Simulation summary

Formula & Space group & Theory & Result \\
\hline
MoIr5Pt3 & R-3m & DFT-PBEsol & bulk modulus 341 GPa \\
TiRuTe & F-43m & DFT-PBEsol & shear modulus 58 GPa; modulus of elasticity in tension 156 GPa \\
K7CuSi8 & Pa-3 & DFT-r2SCAN & shear modulus 11 GPa; modulus of elasticity in tension 28 GPa \\
Tm6RuTe2 & P-62m & DFT-r2SCAN & bulk modulus 66 GPa \\
Ba4LaSbSe4(310) & I4/m & DFT-r2SCAN & ionization potential (IP) 3.47 eV \\
CaLaSbO & P4/nmm & DFT-HSE06 & theoretical energy gap 0.00 eV \\
Sr2Ru2Al2B & I4/mmm & DFT-r2SCAN & mass per unit volume 4.74 g/cm^3; cohesive energy (E_coh) 4.66 eV atom⁻¹; density of states at the Fermi level 0.459 per eV per atom \\
Ni3Ga2Si3 & R-3m & DFT-r2SCAN & mass per unit volume 6.37 g/cm^3; signed distance to the hull of all other phases (positive above) 48 meV per atom; cohesive energy (E_coh) 4.56 eV atom⁻¹; density of states at the Fermi level 0.18 per eV per atom \\
ZrTaIr2SnSb(112) & P-4m2 & DFT-PBEsol & surface energy per unit area 2.05 J/m2 \\
Zn2AlSbTe2(13-3) & Cc & r²SCAN+rVV10 & surface energy per unit area 0.56 J/m2 \\
Sr4Ti3GeO12(211) & Im-3m & DFT-r2SCAN & surface energy per unit area 1.20 J/m2 \\
Cu16InB15S32 & P-4 & B3LYP & volume per atom 15.2 Å³/atom \\